Computed values

diamond cubic silicon (space group Fd-3m), O_i–O_i complex, charge 0, Cs symmetry, local vibrational mode: the highest of 4, an asymmetric Si-O-Si stretch | PBEsol at r²SCAN's lattice | harmonic wavenumber for a supercell of 64 lattice sites with single-k-point sampling: 983 1/cm